Calculated properties

r²SCAN predicts that Sn3Ge4Si5 in P1 has a lattice parameter a of 4.072 Å, a b lattice parameter of 6.741 Å and a lattice constant c of 10.83 Å.
r²SCAN predicts that a sheet of Pt2S3Se in P2/m (2 layers) has an IP of 5.75 eV.
BLYP predicts that the (11-20) face of IrCo4Ni3 intermetallic in P3m1 (6.3 Å film) has a DOS within ~0.2 eV of E_F of 1.329 states/eV per atom, a spin polarisation in the vicinity of the Fermi level of -56.11 % and a largest local magnetic moment (spin contribution) of 1.911 Bohr magnetons.
r²SCAN+D3(BJ) gives Hf2Pt3S7Se3 in Cm (remark: doubtful) an electron band mass of 0.84 m0.